Calculated properties

HSE06 on r²SCAN geometries run on gallium zinc oxide (amorphous, 1 Ga per 1 Zn), Zn atom (bonded to 4 O; 3.60 Å from the defect) at interstitial H (charge -1; as a hydroxyl; nearest metals Zn at 2.4 Å, Ga at 2.5 Å, Ga at 2.6 Å, Zn at 2.6 Å and Ga at 2.9 Å) (remark: such values missed their lab check; a learned potential made the glass; metals trap two of the electrons) finished: C_Q (e²qQ/h) of ⁶⁷Zn = -16.9 MHz
HSE06 on r²SCAN geometries run on indium zinc oxide (amorphous, 1 In per 5 Zn), Zn atom (bonded to 4 O; 3.89 Å from the defect) at an O vacancy holding one H (charge +1; as H on metal; the missing O was bonded to 4 Zn; nearest metals Zn at 1.9 Å, Zn at 2.0 Å, Zn at 2.2 Å, Zn at 2.3 Å and Zn at 2.7 Å) (remark: such values missed their lab check; a learned potential made the glass) finished: C_Q (e²qQ/h) of ⁶⁷Zn = 35.3 MHz
LAK on r²SCAN geometries run on indium zinc oxide (amorphous, 1 In per 2 Zn), Zn atom (bonded to 4 O; 3.68 Å from the defect) at an O vacancy holding two H (charge 0; as two H on metals; the missing O was bonded to 1 In and 3 Zn; nearest metals Zn at 1.8 Å, In at 1.8 Å, Zn at 2.2 Å, Zn at 2.7 Å and In at 3.2 Å) (remark: such values missed their lab check; a learned potential made the glass) finished: C_Q (e²qQ/h) of ⁶⁷Zn = -19.6 MHz
HSE06 on r²SCAN geometries run on amorphous Ga-Zn oxide (Ga:Zn = 1:5), Zn atom (neighbours O at 1.86, 1.93, 1.97 and 2.11 Å; nearest metal Zn at 2.58 Å; 2.84 Å from the defect) at interstitial H (charge +1; as a hydroxyl; nearest metals Zn at 2.4 Å, Ga at 2.5 Å, Zn at 2.6 Å, Zn at 2.6 Å and Zn at 2.8 Å) (remark: such values missed their lab check; a learned potential made the glass; includes a lasting rearrangement of the glass; the sign means little, as η is near 1) finished: C_Q (e²qQ/h) of ⁶⁷Zn = 23.6 MHz, quadrupolar asymmetry parameter η_Q = 0.90
HSE06 on r²SCAN geometries run on amorphous Ga-Zn oxide (Ga:Zn = 1:2), Zn atom (bonded to 4 O; 2.48 Å from the defect) at interstitial H (charge +1; as a hydroxyl; nearest metals Zn at 2.5 Å, Ga at 2.5 Å, Zn at 2.6 Å, Zn at 2.9 Å and Zn at 3.1 Å) (remark: such values missed their lab check; a learned potential made the glass) finished: C_Q (e²qQ/h) of ⁶⁷Zn = 29.4 MHz